Task: estimate the HSE06 result for a pair made of a N substitutional on O and a H interstitial defect (N_{O}–Hᵢ) in zircon-type HfSiO₄ (remark: N_O–H_i(+6) may not be converged; the host may rearrange around N_O–H_i(+6); N_O(+5) may not be converged; the host may rearrange around N_O(+5)).
Answer: E_bind (energy cost of separating the pair) for N_{O}⁵⁺ + Hᵢ⁺ -> (N_{O}–Hᵢ)⁶⁺ -1.07 eV

Task: estimate the r²SCAN result for S on O's site next to S on O's site in β-Ga2O3 in C2/m.
Answer: E_bind (energy cost of separating the pair) for S_{O}⁰ + S_{O}²⁺ -> (S_{O}–S_{O})²⁺ 1.16 eV and E_bind (energy cost of separating the pair) for S_{O}⁰ + S_{O}⁰ -> (S_{O}–S_{O})⁰ -0.05 eV

Task: estimate the r²SCAN result for F on O's site next to interstitial O in hexagonal La2O3 in P-3m1 (remark: the host may rearrange around F_O–O_i(+1)).
Answer: E_bind (energy cost of separating the pair) for F_{O}⁺ + Oᵢ⁰ -> (F_{O}–Oᵢ)⁺ -0.02 eV

Task: estimate the HSE06 result for a pair made of a F substitutional on O and a Ga substitutional on In (F_{O}–Ga_{In}) in cubic In₂O₃.
Answer: E_bind (energy cost of separating the pair) for F_{O}⁺ + Ga_{In}⁰ -> (F_{O}–Ga_{In})⁺ 0.17 eV

Task: estimate the HSE06 result for Nb on Hf's site next to a vacancy of O in monoclinic HfO2 in P21/c.
Answer: E_bind (energy cost of separating the pair) for Nb_{Hf}⁻ + V_{O}²⁻ -> (Nb_{Hf}–V_{O})³⁻ 0.60 eV

Task: estimate the HSE06 result for interstitial H next to interstitial H in θ-Al2O3 in C2/m.
Answer: E_bind (energy cost of separating the pair) for Fermi energy at the valence band edge -0.44 eV, E_bind (energy cost of separating the pair) for Fermi energy at mid-gap -0.44 eV, E_bind (energy cost of separating the pair) for Fermi energy at the conduction band edge -0.10 eV and E_bind (energy cost of separating the pair) for neutral defects 3.49 eV

Task: estimate the HSE06 result for Be on Ga's site next to a vacancy of As in zinc-blende GaAs in F-43m (remark: the host may rearrange around Be_Ga–v_As(-2); v_As can rearrange into a lower defect).
Answer: E_bind (energy cost of separating the pair) for Fermi energy at the conduction band edge -0.15 eV

Task: estimate the r²SCAN result for Ca on Zr's site next to Y on Zr's site in monoclinic ZrO2 in P21/c.
Answer: E_bind (energy cost of separating the pair) for Ca_{Zr}²⁻ + Y_{Zr}⁻ -> (Ca_{Zr}–Y_{Zr})³⁻ -0.31 eV

Q: What does PBE0 give for an aluminum–oxygen divacancy (V_{Al}–V_{O}) in rhombohedral perovskite LaAlO₃?
A: The E_bind (energy cost of separating the pair) for V_{Al}³⁻ + V_{O}²⁺ -> (V_{Al}–V_{O})⁻ is 1.90 eV, the E_bind (energy cost of separating the pair) for V_{Al}³⁻ + V_{O}⁺ -> (V_{Al}–V_{O})²⁻ is 1.13 eV and the E_bind (energy cost of separating the pair) for V_{Al}³⁻ + V_{O}⁰ -> (V_{Al}–V_{O})³⁻ is 0.34 eV.

Q: What does r²SCAN give for a pair made of a Si substitutional on Al and a Zr substitutional on Al (Si_{Al}–Zr_{Al}) in wurtzite AlN?
A: The E_bind (energy cost of separating the pair) for Si_{Al}⁺ + Zr_{Al}⁺ -> (Si_{Al}–Zr_{Al})²⁺ is -0.47 eV, the E_bind (energy cost of separating the pair) for Si_{Al}⁺ + Zr_{Al}⁰ -> (Si_{Al}–Zr_{Al})⁺ is 0.22 eV and the E_bind (energy cost of separating the pair) for Si_{Al}⁺ + Zr_{Al}⁻ -> (Si_{Al}–Zr_{Al})⁰ is 0.76 eV.

Q: What does r²SCAN give for a pair made of a N substitutional on O and a N substitutional on O (N_{O}–N_{O}) in rock-salt MgO (remark: N_O–N_O(+4) may not be converged)?
A: The E_bind (energy cost of separating the pair) for N_{O}⁺ + N_{O}³⁺ -> (N_{O}–N_{O})⁴⁺ is 3.89 eV.

Q: What does r²SCAN give for a pair made of a Ti substitutional on Si and a Si monovacancy (Ti_{Si}–V_{Si}) in 4H-SiC (remark: Ti_Si–v_Si(-1) can rearrange into a lower defect; Ti_Si–v_Si can rearrange into a lower defect; v_Si can rearrange into a lower defect)?
A: The E_bind (energy cost of separating the pair) for Ti_{Si}⁰ + V_{Si}⁻ -> (Ti_{Si}–V_{Si})⁻ is 0.16 eV.

Q: What does r²SCAN give for a pair made of an Al substitutional on Zr and a Ga substitutional on Hf (Al_{Zr}–Ga_{Hf}) in monoclinic HfZrO₄ in Pc (ordered alloy phase) (remark: the host may rearrange around Al_Zr–Ga_Hf(0))?
A: The E_bind (energy cost of separating the pair) for Al_{Zr}⁰ + Ga_{Hf}⁰ -> (Al_{Zr}–Ga_{Hf})⁰ is 0.63 eV.

Task: estimate the HSE06 result for a pair made of a Ga substitutional on Si and a H interstitial defect (Ga_{Si}–Hᵢ) in zinc-blende SiGe (ordered alloy phase).
Answer: E_bind (energy cost of separating the pair) for Fermi energy at the valence band edge 0.77 eV, E_bind (energy cost of separating the pair) for Fermi energy at mid-gap 0.66 eV, E_bind (energy cost of separating the pair) for Fermi energy at the conduction band edge -0.34 eV and E_bind (energy cost of separating the pair) for neutral defects 1.57 eV

Task: estimate the PBE0 result for a pair made of an O substitutional on N and a N monovacancy (O_{N}–V_{N}) in beta-Si₃N₄.
Answer: E_bind (energy cost of separating the pair) for O_{N}⁺ + V_{N}⁺ -> (O_{N}–V_{N})²⁺ -0.30 eV and E_bind (energy cost of separating the pair) for O_{N}⁺ + V_{N}⁻ -> (O_{N}–V_{N})⁰ 1.55 eV

Q: What does HSE06 give for B on Ga's site next to a vacancy of Ga in wurtzite GaN in P63mc (remark: B_Ga–v_Ga(+2) can rearrange into a lower defect; the host may rearrange around B_Ga–v_Ga(+2); B_Ga–v_Ga can rearrange into a lower defect)?
A: The E_bind (energy cost of separating the pair) for B_{Ga}⁺ + V_{Ga}⁺ -> (B_{Ga}–V_{Ga})²⁺ is 0.71 eV.

Q: What does HSE06 give for Si on C's site next to Sn on C's site in C in Fd-3m?
A: The E_bind (energy cost of separating the pair) for Si_{C}⁰ + Sn_{C}⁰ + 2 h⁺ -> (Si_{C}–Sn_{C})²⁺ is -0.87 eV, the E_bind (energy cost of separating the pair) for Si_{C}⁰ + Sn_{C}⁰ + h⁺ -> (Si_{C}–Sn_{C})⁺ is -2.05 eV and the E_bind (energy cost of separating the pair) for Si_{C}⁰ + Sn_{C}⁰ -> (Si_{C}–Sn_{C})⁰ is -3.44 eV.

Q: What does HSE06 give for a pair made of an O monovacancy and a H interstitial defect (V_{O}–Hᵢ) in zircon-type ZrSiO₄?
A: The E_bind (energy cost of separating the pair) for Fermi energy at the valence band edge is -0.13 eV, the E_bind (energy cost of separating the pair) for Fermi level at the host's own trapped electron's level is 0.76 eV and the E_bind (energy cost of separating the pair) for neutral defects is 2.33 eV.

Q: What does HSE06 give for S on Si's site next to Te on Si's site in diamond cubic Si in Fd-3m?
A: The E_bind (energy cost of separating the pair) for S_{Si}⁺ + Te_{Si}⁺ -> (S_{Si}–Te_{Si})²⁺ is 1.87 eV, the E_bind (energy cost of separating the pair) for S_{Si}⁰ + Te_{Si}⁺ -> (S_{Si}–Te_{Si})⁺ is 1.97 eV and the E_bind (energy cost of separating the pair) for S_{Si}⁰ + Te_{Si}⁰ -> (S_{Si}–Te_{Si})⁰ is 1.94 eV.

Q: What does HSE06 give for C on O's site next to Mg on Si's site in alpha-quartz SiO2 in P3221 (remark: the host may rearrange around Mg_Si(0))?
A: The E_bind (energy cost of separating the pair) for C_{O}⁰ + Mg_{Si}⁰ -> (C_{O}–Mg_{Si})⁰ is 5.00 eV.

Task: estimate the PBE0 result for a pair made of an Y substitutional on Ge and an O monovacancy (Y_{Ge}–V_{O}) in α-quartz GeO₂ in P3₁21 (remark: Y_Ge can rearrange into a lower defect).
Answer: E_bind (energy cost of separating the pair) for Y_{Ge}⁻ + V_{O}²⁺ -> (Y_{Ge}–V_{O})⁺ 2.68 eV

Q: What does PBE0 give for a pair made of a Cu substitutional on Zn and a Li interstitial defect (Cu_{Zn}–Liᵢ) in wurtzite ZnO?
A: The E_bind (energy cost of separating the pair) for Cu_{Zn}⁰ + Liᵢ⁺ -> (Cu_{Zn}–Liᵢ)⁺ is 0.16 eV.

Task: estimate the HSE06 result for a pair made of an Al substitutional on Ti and a Nb substitutional on Ti (Al_{Ti}–Nb_{Ti}) in anatase TiO₂.
Answer: E_bind (energy cost of separating the pair) for Fermi energy at mid-gap 0.12 eV, E_bind (energy cost of separating the pair) for Fermi energy at the conduction band edge 0.12 eV and E_bind (energy cost of separating the pair) for neutral defects 3.02 eV